Calculated properties

C8H14O6 in P21 / DFT-HSE06 / computed min. direct gap 5.85 eV / computed band gap with SOC 5.83 eV
ScTlSb$_2$O$_8$ in Cmmm / DFT-HSE06 / computed min. direct gap 2.75 eV / computed band gap with SOC 2.73 eV / computed minimum direct band gap with spin-orbit coupling 2.76 eV
Tl3Tb2ErSe6 in C2/m / DFT-HSE06 (remark: 4f levels left out) / computed min. direct gap 2.21 eV / computed band gap with SOC 1.62 eV / computed minimum direct band gap with spin-orbit coupling 1.98 eV
BiLa$_3$Te$_6$ in Cmc2$_1$ / DFT-HSE06 / computed min. direct gap 1.11 eV / computed band gap with SOC 0.74 eV / computed minimum direct band gap with spin-orbit coupling 0.86 eV
SnKCsI$_4$ in I4mm / DFT-HSE06 / computed min. direct gap 1.22 eV / computed band gap with SOC 0.99 eV / computed minimum direct band gap with spin-orbit coupling 0.99 eV
MnZnSi$_2$O$_6$ in C2/c / DFT-HSE06 / computed min. direct gap 4.00 eV
RuBiY$_2$O$_8$ in Cmmm / DFT-HSE06 / computed min. direct gap 1.67 eV
ZrAuKS$_3$ in P2$_1$/m / DFT-HSE06 / computed min. direct gap 0.54 eV / computed band gap with SOC 0.59 eV / computed minimum direct band gap with spin-orbit coupling 0.61 eV